First-principles data

crystal, case, functional, remark, atomic spin population (Voronoi partitioning) [electrons], site-projected net spin of s character (PAW sphere) [electrons], p-orbital spin population in the atom's PAW sphere [electrons]
silicon-I, "Zn–Pt complex (Zn_{Si}–Pt_{Si}), charge -1, spin 1/2, about Cs symmetry, nucleus: Si with 1 Pt at 2.34 Å and 3 Si at 2.35 to 2.36 Å, 2.34 Å from the atom with the most spin", HSE, sensitive to the k-mesh, 0.191, 0.012, 0.068